[DFT (PBE)] tetragonal RuCoSi₂ (#123), (110) face, 4.1 Å film: mean density of states in a window of roughly ±0.2 eV centred on E_F = 0.756 states/eV per atom
[PET-OMAD-S (machine-learned potential)] monoclinic AuCu₂Sn₃ (#12): arithmetic mean of the Voigt and Reuss shear moduli = 30.19 GPa, aggregate Young's modulus Y (VRH) = 81.04 GPa